Calculated properties

## F at the Rh/β-Si₃N₄ coincidence phase boundary, (111) plane of Rh against (0001) plane of β-Si₃N₄, one solute atom per 1.56 nm², matched at 25:3 surface cells, rotated by 30°, Si3N4 strained by 2% and 2%
PBEsol results
remark: not checked against measurements; an idealized interface, with no sites tried inside the Si3N4
minimum segregation energy over all sites, relative to a substitutional site in bulk Rh (negative if bound): -3.15 eV

## diamond cubic Si (space group Fd3̄m, No. 227), substitutional rhodium dopant, charge 0, spin 1/2, about C3v symmetry, nucleus: Si with 1 Rh at 2.34 Å and 3 Si at 2.34 Å, with the most spin
PBEsol on HSE06 geometries results
remark: sensitive to the k-mesh
Voronoi spin population of the atom: 0.172 electrons

## C (space group Fd3̄m, No. 227), substitutional molybdenum dopant, with the pure elements as reservoirs
r2SCAN with HSE06 band edges results
remark: not converged with the cell's size; not checked against measurements
ΔHf (EF = E_VBM + Eg/2): 12.15 eV
thermodynamically stable charge state at EF = E_VBM + Eg/2: 0.00 e

## gas-phase reaction RuCp(allyl)(CO) → RuCp(allyl) + CO
a collision-limit estimate on ωB97M-V//PBE0-D3(BJ) results
remark: not checked against measurements
maximum possible log10 k∞ at 200 °C, k∞ in s⁻¹: -2.5
maximum possible log10 k∞ at 300 °C, k∞ in s⁻¹: 1.1
maximum possible log10 k∞ at 400 °C, k∞ in s⁻¹: 3.6

## reaction Zr(CH3NCH2)(N(CH3)2)* → Zr(N(CH3)2)* + CH3NCH2* on Si-terminated ZrSi2(021) (axes c < a < b)
harmonic transition-state theory on rev-vdW-DF2 results
remark: this method missed its lab check on barriers; the saddle has no imaginary mode on a rigid slab
lg(k_fwd/s⁻¹) at 200 °C: 1.1
lg(k_fwd/s⁻¹) at 300 °C: 3.2
lg(k_fwd/s⁻¹) at 400 °C: 4.7
log10 of the reverse reaction rate per site in s⁻¹ at unit coverages and 300 °C: 4.2

## CH₃ adsorbate on non-crystalline SiO₂ with an areal density of 4.1 OH groups per nm², coverage 0.69 per nm², intact
r2SCAN+rVV10 results
remark: one small patch, and a learned potential made the glass; the surface is metastable, as it has a lower form
shortest nonbonded distance from C of the adsorbed species to Si of the substrate surface: 3.68 Å
largest change in carbon-hydrogen bond length on adsorption: 0.002 Å

## the reaction Si3H8* + Br* → SiH3SiH2SiH2* + HBr* on Si-terminated tetragonal WSi2(112)
RPBE//rev-vdW-DF2 results
remark: not checked against measurements
ΔEr (each adsorbed species calculated separately): 0.65 eV

## gas-phase reaction ReO3(NEtMe) → ReO3 + NEtMe
a collision-limit estimate on ωB97M-V//PBE0-D3(BJ) results
remark: not checked against measurements
maximum possible log10 k∞ at 200 °C, k∞ in s⁻¹: -18.0
maximum possible log10 k∞ at 300 °C, k∞ in s⁻¹: -11.5
maximum possible log10 k∞ at 400 °C, k∞ in s⁻¹: -6.9